Calculated properties

According to HSE06 on r²SCAN+rVV10 geometries, ZrO2 (polar orthorhombic, Pca2_1) co-doped with Al on 12.5% and Si on 6.25% of cation sites, with charge-compensating vacancies on 3.12% of the O sublattice (σ = 0, single SQS configuration, Zr26Al4Si2O62) (remark: not checked against measurements; the polar phase is strongly distorted) has a calculated VBM–CBM gap (counting any defect levels) of 4.97 eV.
According to HSE06 on r²SCAN+rVV10 geometries, vacancy-compensated Lu-doped ZrO2 in the antipolar Pbca structure, 12.5% Lu on cation sites, 3.12% V_O on O sites (σ = 0, single SQS configuration, Zr28Lu4O62) (remark: not checked against measurements) has a calculated VBM–CBM gap (counting any defect levels) of 5.31 eV.
At the HSE06 on r²SCAN+rVV10 geometries level, antipolar orthorhombic Pbca ZrO2 with cation fractions of 12.5% lanthanum and 12.5% tantalum (σ = 0, single SQS configuration, Zr24La4Ta4O64) (remark: not checked against measurements) shows a calculated VBM–CBM gap (counting any defect levels) of 4.79 eV.
At the DFT-PBEsol level, tetragonal (P42/nmc) Hf0.25Zr0.75O2 with Ba on 6.25% of the cation sites and compensating vacancies on 3.12% of the O sites (stress-free, one quasi-random Zr23Hf7Ba2O62 cell) (remark: not checked against measurements; the tetragonal cell is distorted, and is tetragonal only on average) shows a calculated VBM–CBM gap (counting any defect levels) of 3.96 eV.